First-principles data

* cubic La2O3, Cl in an interstitial position (Cl_i): HSE06 (remark: this charge state isn't settled) nearest-neighbour Cl–O distance, charge state +3 1.58 Å